First-principles data

## gaseous Ge(allyl)Me3, name: (allyl)trimethylgermane
ωB97X-D3(BJ) results
shortest Ge-C distance (center to ligand): 1.953 Å
longest Ge-C distance (center to ligand): 3.754 Å
C-Ge-C angle: 110 degrees
smallest C-Ge-allyl angle: 90 degrees
largest C-Ge-allyl angle: 135 degrees

## a-In-Ga-O (cation ratio In:Ga = 1:1), Ga atom (bonded to 4 O at 1.82 to 1.87 Å), undefected host, quenched structure no. 1
r²SCAN results
remark: such values missed their lab check; a learned potential made the glass
quadrupole coupling C_Q of ⁷¹Ga: 18.2 MHz
field-gradient asymmetry η: 0.58